## Fe2Pt3Zn in P4/mmm
r2SCAN results
Im ε_inter at ħω = 3 eV: 16
Im ε_inter at ħω = 5 eV: 6.6